Simulation summary

Compound & Space group & Theory & Result \\
\hline
Ca3PbPo4 & No. 47 & r2SCAN+rVV10 & mean atoms-in-molecules (AIM) charge on Ca 1.45 e; mean atoms-in-molecules (AIM) charge on Pb 0.69 e; mean atoms-in-molecules (AIM) charge on Po -1.26 e \\
LaPd2SnSb & P4/nmm & r2SCAN & mean atoms-in-molecules (AIM) charge on La 1.62 e; mean atoms-in-molecules (AIM) charge on Pd -0.83 e; mean atoms-in-molecules (AIM) charge on Sn 0.11 e; mean atoms-in-molecules (AIM) charge on Sb -0.06 e \\
Y2Ru2Sn & Immm & r2SCAN & mean atoms-in-molecules (AIM) charge on Y 1.61 e; mean atoms-in-molecules (AIM) charge on Ru -1.38 e; mean atoms-in-molecules (AIM) charge on Sn -0.45 e \\
SrCa2Rh & No. 62 & r2SCAN & mean atoms-in-molecules (AIM) charge on Sr 1.04 e; mean atoms-in-molecules (AIM) charge on Ca 1.03 e; mean atoms-in-molecules (AIM) charge on Rh -3.09 e \\
CsPaAs2 & R-3m & r2SCAN+rVV10 & mean atoms-in-molecules (AIM) charge on Cs 0.73 e; mean atoms-in-molecules (AIM) charge on Pa 1.91 e; mean atoms-in-molecules (AIM) charge on As -1.32 e \\
Ba3Lu2O5Te & No. 123 & r2SCAN & mean atoms-in-molecules (AIM) charge on Ba 1.49 e; mean atoms-in-molecules (AIM) charge on Lu 2.10 e; mean atoms-in-molecules (AIM) charge on O -1.45 e; mean atoms-in-molecules (AIM) charge on Te -1.40 e \\
NbNiRu & No. 38 & r2SCAN & mean atoms-in-molecules (AIM) charge on Nb 1.21 e; mean atoms-in-molecules (AIM) charge on Ni -0.45 e; mean atoms-in-molecules (AIM) charge on Ru -0.76 e \\
Na3La5Cl18 & No. 174 & r2SCAN+rVV10 & mean atoms-in-molecules (AIM) charge on Na 0.90 e; mean atoms-in-molecules (AIM) charge on La 2.13 e; mean atoms-in-molecules (AIM) charge on Cl -0.74 e \\
Nb2V4Zn3N3 & No. 15 & r2SCAN & mean atoms-in-molecules (AIM) charge on Nb 1.12 e; mean atoms-in-molecules (AIM) charge on V 1.15 e; mean atoms-in-molecules (AIM) charge on Zn -0.57 e; mean atoms-in-molecules (AIM) charge on N -1.71 e \\
Y2TiAl3 & R-3m & r2SCAN & mean atoms-in-molecules (AIM) charge on Y 1.40 e; mean atoms-in-molecules (AIM) charge on Ti 0.55 e; mean atoms-in-molecules (AIM) charge on Al -1.12 e \\
TiRh2Ir & No. 123 & r2SCAN & mean atoms-in-molecules (AIM) charge on Ti 1.59 e; mean atoms-in-molecules (AIM) charge on Rh -0.41 e; mean atoms-in-molecules (AIM) charge on Ir -0.76 e \\
La3U2O10 & No. 1 & r2SCAN+U & mean atoms-in-molecules (AIM) charge on La 2.17 e; mean atoms-in-molecules (AIM) charge on U 2.94 e; mean atoms-in-molecules (AIM) charge on O -1.24 e \\
Pd4Sn3Ge & No. 6 & r2SCAN & mean atoms-in-molecules (AIM) charge on Pd -0.53 e; mean atoms-in-molecules (AIM) charge on Sn 0.61 e; mean atoms-in-molecules (AIM) charge on Ge 0.30 e \\
Ta2NiGe & No. 2 & r2SCAN & mean atoms-in-molecules (AIM) charge on Ta 0.95 e; mean atoms-in-molecules (AIM) charge on Ni -0.97 e; mean atoms-in-molecules (AIM) charge on Ge -0.93 e \\
Ag13Al3 & No. 38 & r2SCAN & mean atoms-in-molecules (AIM) charge on Ag -0.22 e; mean atoms-in-molecules (AIM) charge on Al 0.96 e \\
HfTiAg & P4/nmm & r2SCAN & mean atoms-in-molecules (AIM) charge on Hf 0.47 e; mean atoms-in-molecules (AIM) charge on Ti 0.42 e; mean atoms-in-molecules (AIM) charge on Ag -0.89 e \\
Y5Co2In2 & P-1 & r2SCAN & mean atoms-in-molecules (AIM) charge on Y 1.41 e; mean atoms-in-molecules (AIM) charge on Co -1.98 e; mean atoms-in-molecules (AIM) charge on In -1.54 e \\
Nb6Ru5Cu & No. 71 & r2SCAN & mean atoms-in-molecules (AIM) charge on Nb 1.07 e; mean atoms-in-molecules (AIM) charge on Ru -1.16 e; mean atoms-in-molecules (AIM) charge on Cu -0.58 e \\
CuHgSBr & No. 55 & r2SCAN & mean atoms-in-molecules (AIM) charge on Cu 0.54 e; mean atoms-in-molecules (AIM) charge on Hg 0.59 e; mean atoms-in-molecules (AIM) charge on S -0.56 e; mean atoms-in-molecules (AIM) charge on Br -0.57 e \\
HfCrAl4 & No. 51 & r2SCAN & mean atoms-in-molecules (AIM) charge on Hf 1.19 e; mean atoms-in-molecules (AIM) charge on Cr -2.89 e; mean atoms-in-molecules (AIM) charge on Al 0.42 e \\
CsInSiO4 & No. 44 & r2SCAN & mean atoms-in-molecules (AIM) charge on Cs 0.89 e; mean atoms-in-molecules (AIM) charge on In 1.91 e; mean atoms-in-molecules (AIM) charge on Si 3.32 e; mean atoms-in-molecules (AIM) charge on O -1.53 e \\
LaPtAu & No. 51 & r2SCAN & mean atoms-in-molecules (AIM) charge on La 1.66 e; mean atoms-in-molecules (AIM) charge on Pt -0.97 e; mean atoms-in-molecules (AIM) charge on Au -0.68 e \\
TaRuPt2 & No. 139 & r2SCAN & mean atoms-in-molecules (AIM) charge on Ta 1.69 e; mean atoms-in-molecules (AIM) charge on Ru -0.15 e; mean atoms-in-molecules (AIM) charge on Pt -0.77 e \\
RuRhAl2 & No. 123 & r2SCAN & mean atoms-in-molecules (AIM) charge on Ru -2.16 e; mean atoms-in-molecules (AIM) charge on Rh -2.00 e; mean atoms-in-molecules (AIM) charge on Al 2.08 e \\